Computed values

Experiment gives Mo3Bi2O12 (P21/c) a band gap of 2.88 eV. orthorhombic Mo3Bi2O12 (#60) was studied in hybrid DFT (HSE06), where its calculated band-gap energy equals 4.36 eV. Within a constant relaxation time in r2SCAN, triclinic Al2Fe3Si3 (#2) (temperature: 300, doping: 20) is found to have a thermopower at 300 K for electron doping of 10²⁰ cm⁻³ within the constant scattering time approximation of -330 μV/K and a S (p-type, 10²⁰ cm⁻³, 300 K, constant τ) of 161 μV/K.